First-principles data

| compound | system | method | remark | Fermi level above the amorphous InGaZnO4 VBM at which charge states -1 and -2 have equal formation energy [eV] |
|---|---|---|---|---|
| Zn on the Si site near the a-SiO2/a-InGaZnO4 heterointerface (interface model 2) | 1.9 Å into the amorphous SiO2 from interface 2, at a site bonded to 4 O | TASK | one site in one model; a metastable level in HSE06; includes a wider rearrangement of the stack; not converged with the cell's size; the same calculation in HSE06 missed its lab check | 0.68 |